First-principles data

crystal, symmetry, system, method, result
CuIn3Sb2Te2, C2, -, r2SCAN+rVV10, E_form -0.25 eV per atom
Ta27N28, No. 187, non-spin-polarized, r2SCAN, ρ_calc 14.84 g/cm³; cohesive energy per atom 7.53 eV per atom; total density of states (TDOS) at EF 0.094 per eV per atom
ScGeSi(111), No. 63, -, r2SCAN, surface energy 1.04 J m-2
Hf7Sn8TaF48, I4/mmm, -, r2SCAN0, ρ_calc 4.08 g/cm³; energy above the lowest-energy combination of other phases 95 meV atom⁻¹